* amorphous SiO₂ on an amorphous InGaZnO₄ substrate (structural model 2), Ga atom (bonded to 4 O at 1.82 to 1.87 Å; 2.3 Å from the defect's centre; 3.5 Å into the amorphous InGaZnO4 from the interface) at interstitial H (charge +1; 5.0 Å into the amorphous InGaZnO4 from the interface) in a stack: r2SCAN ΔSCF on HSE06 geometries (remark: atoms' shifts narrowly missed their lab check; one small model of the interface; includes a wider rearrangement of the stack) gallium 2p binding energy minus its average over the interior of the amorphous InGaZnO₄ lacking the defect 0.32 eV